Simulation summary

bcc Ta, under biaxial strain of +0.5% in the (001) plane / GGA-PBEsol / crystal density 16.92 g/cm^3 / mean nearest-neighbour (NN) spacing 2.847 Å / smallest first-neighbour distance of tantalum 2.847 Å / maximum first-shell bond length around tantalum 2.847 Å / strain perpendicular to the (001) plane -0.647 % [experiment: unstrained Ta (Im-3m): density = 16500 kg/m³, or 16.5 g/cm³ (293 K)]